Calculated properties

compound & space group & system & theory & remark & average Fermi velocity [×10⁵ m/s] \\
\hline
CaRh2P2 & #139 & crystal structure from r2SCAN & r2SCAN & - & 3.78 \\
SrZnSb2 & #62 & r2SCAN-relaxed structure, b < c < a & HSE06 & without dispersion, so weakly bound layers or chains may lie too far apart; its Fermi surface is small, so slight doping could change this greatly & 5.91 \\
InTaS2 & #194 & crystal structure from r2SCAN & LAK & without dispersion, so weakly bound layers or chains may lie too far apart & 5.49 \\
CaAuBi & #186 & crystal structure from r2SCAN & r2SCAN with spin–orbit coupling & without dispersion, so weakly bound layers or chains may lie too far apart; its Fermi surface is small, so slight doping could change this greatly & 5.47 \\